{"compound": "monoclinic TaNbAl2F10", "space_group": "#12", "method": "mBEEF", "remark": "doubtful: the cells may differ in a second way, such as a distortion that only some of them made, so their differences needn't come from the stated change", "density of electronic states g(E) within roughly 0.4 eV on either side of the Fermi level [states/eV per atom]": 0.778}